When an In atom (neighbours O at 2.07, 2.09, 2.21, 2.22, 2.26 and 2.47 Å; nearest metal Ga at 2.95 Å; 3.39 Å from the defect) at an O vacancy (charge +2; the missing O was bonded to 1 In and 2 Ga; nearest metals Ga at 1.8 Å, Ga at 2.3 Å, In at 2.5 Å, In at 3.1 Å and In at 3.4 Å) in amorphous InGaO_x (In/Ga = 1/1) is calculated with r2SCAN (remark: such values missed their lab check, which had only other elements; a learned potential made the glass), the quadrupole coupling C_Q of ¹¹⁵In is -285 MHz and the field-gradient asymmetry η is 0.32.